Computed values

| Formula | Symmetry | Case | Method | Remark | Result |
|---|---|---|---|---|---|
| monoclinic hafnium(IV) oxide | - | La_Hf–Cuᵢ pair, total magnetic moment 1 μB for q = -1 and 0 μB for q = -2 | r2SCAN | one charge is never the lowest (negative U); such barriers missed their lab check, and real ones can be far lower | classical capture barrier from the configuration-coordinate curves (electron capture at charge -1) 0.03 eV; Marcus capture barrier (electron capture at charge -1) 0.03 eV |
| indium gallium zinc oxide (InGaZnO₄) | P2/m, monoclinic | Al_Zn–V_Ga pair, ordered cations, spin moment of 1 μB in the +1 charge state and 0 μB in the 0 charge state | DD-r2SCAN | one charge is never the lowest (negative U); such barriers missed their lab check, and real ones can be far lower | classical capture barrier from the configuration-coordinate curves (electron capture at charge +1) 0.01 eV; Marcus capture barrier (electron capture at charge +1) 0.02 eV; Marcus capture barrier (hole capture at charge 0) 0.07 eV |
| HfZrO4 | Pc | vacancy of Hf, net spin 1 μB at charge -3 and 0 μB at charge -4 | HSE06 | one charge is never the lowest (negative U); the carrier changes its orbital on the way; such barriers missed their lab check, and real ones can be far lower | classical capture barrier from the configuration-coordinate curves (electron capture at charge -3) 0.79 eV; Marcus capture barrier (electron capture at charge -3) 0.91 eV |
| gallium mononitride (GaN) | - | Fe_Ga–V_Ga pair, total magnetic moment 2 μB for q = 0 and 3 μB for q = -1 | HISS | the spin is unsure; may be a broken-symmetry spin state; from an extrapolated curve; such barriers missed their lab check, and real ones can be far lower | classical capture barrier from the configuration-coordinate curves (electron capture at charge 0) 0.77 eV; classical capture barrier from the configuration-coordinate curves (hole capture at charge -1) 0.60 eV |
| aluminium nitride (AlN) | - | Al_N, total magnetic moment 1 μB for q = -1 and 0 μB for q = -2 | HSE06 | such barriers missed their lab check, and real ones can be far lower | classical capture barrier from the configuration-coordinate curves (electron capture at charge -1) 0.03 eV; Marcus capture barrier (electron capture at charge -1) 0.03 eV |
| 3C-carborundum | F-43m, cubic | Mn_Si, total magnetic moment 2 μB for q = +1 and 3 μB for q = 0 | HISS | from an extrapolated curve; such barriers missed their lab check, and real ones can be far lower | classical capture barrier from the configuration-coordinate curves (electron capture at charge +1) 0.87 eV |
| rutile SnO2 | P42/mnm | Os on Sn's site, net spin 1 μB at charge +3 and 0 μB at charge +2 | DD-r2SCAN | a lower electronic state was found; such barriers missed their lab check, and real ones can be far lower | classical capture barrier from the configuration-coordinate curves (electron capture at charge +3) 2.11 eV; Marcus capture barrier (electron capture at charge +3) 2.20 eV; classical capture barrier from the configuration-coordinate curves (hole capture at charge +2) 0.01 eV; Marcus capture barrier (hole capture at charge +2) 0.02 eV |
| cubic Sc2O3 | Ia-3 | Zr on Sc's site, on the Sc site with 6 O neighbours at a mean 2.12 Å, net spin 1 μB at charge 0 and 0 μB at charge -1 | HISS | one charge is never the lowest (negative U); such barriers missed their lab check, and real ones can be far lower | classical capture barrier from the configuration-coordinate curves (electron capture at charge 0) 0.03 eV; Marcus capture barrier (electron capture at charge 0) 0.03 eV |
| hexagonal lanthanum sesquioxide | - | Cr_La, total magnetic moment 0 μB for q = +3 and 1 μB for q = +2 | HSE06 | the host also self-traps holes; such barriers missed their lab check, and real ones can be far lower | classical capture barrier from the configuration-coordinate curves (hole capture at charge +2) 0.01 eV; Marcus capture barrier (hole capture at charge +2) 0.01 eV |
| CuAu-I ordered In₀.₅Ga₀.₅As | - | Cu_Ga, total magnetic moment 1 μB for q = -1 and 0 μB for q = -2 | HISS | such barriers missed their lab check, and real ones can be far lower | classical capture barrier from the configuration-coordinate curves (electron capture at charge -1) 0.23 eV; Marcus capture barrier (electron capture at charge -1) 0.24 eV; Marcus capture barrier (hole capture at charge -2) 0.43 eV |
| carbon (C) | Fd-3m, cubic | Cl_C, total magnetic moment 2 μB for q = -1 and 1 μB for q = -2 | r2SCAN | the carrier changes its orbital on the way; one charge would lose its carrier to a band; such barriers missed their lab check, and real ones can be far lower | classical capture barrier from the configuration-coordinate curves (electron capture at charge -1) 0.29 eV; Marcus capture barrier (electron capture at charge -1) 0.30 eV |
| monoclinic ZrO2 | P21/c | Sn on Zr's site, net spin 1 μB at charge -1 and 0 μB at charge -2 | r2SCAN | one charge is never the lowest (negative U); such barriers missed their lab check, and real ones can be far lower | classical capture barrier from the configuration-coordinate curves (electron capture at charge -1) 0.02 eV; Marcus capture barrier (electron capture at charge -1) 0.02 eV |
| alpha-quartz silicon(IV) oxide | - | Bᵢ, N↑ − N↓ equivalent to 1 μB at q = +2 and 0 μB at q = +1, higher-lying local minimum at q = +2 | HISS | one charge is never the lowest (negative U); such barriers missed their lab check, and real ones can be far lower | classical capture barrier from the configuration-coordinate curves (hole capture at charge +1) 0.01 eV; Marcus capture barrier (hole capture at charge +1) 0.02 eV |
| magnesium monoxide (MgO) | - | Fe_Mg, total magnetic moment 4 μB for q = +2 and 5 μB for q = +1 | HSE06 | such barriers missed their lab check, and real ones can be far lower | classical capture barrier from the configuration-coordinate curves (hole capture at charge +1) 0.22 eV |
| beta-Si3N4 | P63/m | C on Si's site next to Ti on Si's site, net spin 1 μB at charge -1 and 0 μB at charge -2, in a metastable form at charge -1 | HSE06 | the spin is unsure; a lower electronic state was found; such barriers missed their lab check, and real ones can be far lower | classical capture barrier from the configuration-coordinate curves (electron capture at charge -1) 0.37 eV; Marcus capture barrier (electron capture at charge -1) 0.21 eV; Marcus capture barrier (hole capture at charge -2) 0.74 eV |
| elemental silicon (Si) | - | C_Si–Te_Si pair, total magnetic moment 1 μB for q = +1 and 0 μB for q = 0 | HISS | such barriers missed their lab check, and real ones can be far lower | classical capture barrier from the configuration-coordinate curves (electron capture at charge +1) 0.41 eV; Marcus capture barrier (electron capture at charge +1) 0.33 eV; classical capture barrier from the configuration-coordinate curves (hole capture at charge 0) 1.02 eV; Marcus capture barrier (hole capture at charge 0) 0.67 eV |
| c-boron nitride | - | Ti_B, total magnetic moment 0 μB for q = +1 and 1 μB for q = 0 | r2SCAN | from an extrapolated curve; such barriers missed their lab check, and real ones can be far lower | classical capture barrier from the configuration-coordinate curves (electron capture at charge +1) 1.22 eV |
| zinc monoxide (ZnO) | - | Ga_Zn–V_O pair, total magnetic moment 1 μB for q = +2 and 0 μB for q = +1 | HSE06 | one charge is never the lowest (negative U); the pair isn't bound at some charges; such barriers missed their lab check, and real ones can be far lower | classical capture barrier from the configuration-coordinate curves (electron capture at charge +2) 0.13 eV; Marcus capture barrier (electron capture at charge +2) 0.09 eV; classical capture barrier from the configuration-coordinate curves (hole capture at charge +1) 0.02 eV; Marcus capture barrier (hole capture at charge +1) 0.02 eV |
| bixbyite In2O3 | Ia-3 | N on O's site next to a vacancy of In, on the In site with 6 O neighbours at a mean 2.19 Å, net spin 1 μB at charge +1 and 2 μB at charge 0, in a metastable form at charge +1 | DD-r2SCAN | one charge is never the lowest (negative U); from an extrapolated curve; such barriers missed their lab check, and real ones can be far lower | classical capture barrier from the configuration-coordinate curves (electron capture at charge +1) 0.01 eV; Marcus capture barrier (electron capture at charge +1) 0.01 eV |
| germanium (Ge) | - | B_Ge–S_Ge pair, total magnetic moment 0 μB for q = +1 and 1 μB for q = 0 | HSE06 | such barriers missed their lab check, and real ones can be far lower | classical capture barrier from the configuration-coordinate curves (hole capture at charge 0) 0.02 eV |
| rhombohedral lanthanum aluminium oxide | R-3c, rhombohedral | V_Al, total magnetic moment 1 μB for q = -2 and 0 μB for q = -3 | HSE06 | one charge is never the lowest (negative U); the carrier changes its orbital on the way; such barriers missed their lab check, and real ones can be far lower | classical capture barrier from the configuration-coordinate curves (electron capture at charge -2) 1.25 eV; Marcus capture barrier (hole capture at charge -3) 0.02 eV |
| rutile TiO2 | P42/mnm | Y on Ti's site, net spin 1 μB at charge 0 and 0 μB at charge -1 | HSE06 | depends on the cell's size; the host also self-traps holes; from an extrapolated curve; such barriers missed their lab check, and real ones can be far lower | classical capture barrier from the configuration-coordinate curves (hole capture at charge -1) 0.19 eV; Marcus capture barrier (hole capture at charge -1) 0.19 eV |
| antiferrodistortive strontium titanium trioxide | - | Ag_Ti, total magnetic moment 1 μB for q = -2 and 0 μB for q = -3 | DD-r2SCAN | depends on the cell's size; may include a distortion of the host itself; such barriers missed their lab check, and real ones can be far lower | classical capture barrier from the configuration-coordinate curves (electron capture at charge -2) 0.03 eV; Marcus capture barrier (electron capture at charge -2) 0.02 eV; Marcus capture barrier (hole capture at charge -3) 0.48 eV |
| disilicon dinitride oxide (Si₂N₂O) | Cmc2₁, orthorhombic | Fe_Si, total magnetic moment 4 μB for q = 0 and 5 μB for q = -1 | HSE06 | from an extrapolated curve; such barriers missed their lab check, and real ones can be far lower | classical capture barrier from the configuration-coordinate curves (hole capture at charge -1) 0.07 eV |